1. GaAs, gallium–arsenic divacancy (V_Ga–V_As), charge +1, spin 1/2, about Cs symmetry, nucleus: As with 4 Ga at 2.45 to 2.47 Å, 4.06 Å from the atom with the most spin: r2SCAN on HSE06 geometries (remark: sensitive to the k-mesh; the isotropic part lacks core polarization; in a test radical the isotropic part was over 25% off the all-electron value) isotropic part of the ⁷⁵As hyperfine interaction 19.6 MHz, ⁷⁵As anisotropic HFCC (A∥ − A_iso)/2 17.0 MHz